Crystal; Space group; Case; Method; Remark; ΔE_sub [eV]
ramsdellite-type titanium(IV) oxide; -; rhodium-on-titanium substitution, site fraction 1/8; PET-OMat-S (machine-learned potential); -; 7.28
ordered Ta0.5Nb0.5W0.5Mo0.5; Cmm2; manganese-on-tantalum substitution, site fraction 1/9; PET-OMat-S (machine-learned potential); -; 0.20
LaCu3S3; R-3; Se substituting for S, 1 in 12; LDA; doubtful: it includes the strain energy of another functional's geometry; 0.58
ordered MoSe0.5Te1.5; P2/m; arsenic-on-selenium substitution, site fraction 1/4; MACE-MPA-0 (machine-learned potential); doubtful: it includes the strain energy of another functional's geometry; 1.27